{"compound": "one adsorbed Ge atom on an Mo(100) substrate", "method": "transition-state theory on RPBE with PBEsol's prefactor", "remark": "the same calculation in r2SCAN+rVV10 missed its lab check on barriers; the prefactor is assumed, and may be tenfold off", "single-path rate of place exchange between adatom and surface atom at 25 °C [s⁻¹]": 9.3e-18, "single-path rate of place exchange between adatom and surface atom at 100 °C [s⁻¹]": 8.9e-12, "single-path rate of place exchange between adatom and surface atom at 250 °C [s⁻¹]": 5.9e-05, "single-path rate of place exchange between adatom and surface atom at 400 °C [s⁻¹]": 0.35}
{"compound": "4H-SiC", "system": "Ti–vacancy complex (Ti_Si–V_Si), at the h site of Si and the k site of Si, spin moment 2 μB in charge state -2 and 1 μB in charge state -3", "method": "DD-r2SCAN", "charge-state transition level (2-/3-) referenced to the VBM [eV]": 2.79, "charge-state transition level (2-/3-) under the CBM [eV]": 0.71}